BN in F-43m, Mn on B's site, charge -1, spin 5/2, about Td symmetry, nucleus: B with 4 N at 1.56 to 1.57 Å, 3.61 Å from the atom with the most spin, mean of 6 alike by DFT-HSE06 (remark: in a test radical the isotropic part was over 25% off the all-electron value) => isotropic hyperfine parameter a for ¹¹B -0.05 MHz, ¹¹B anisotropic hyperfine constant b (A∥ = a + 2b) 0.54 MHz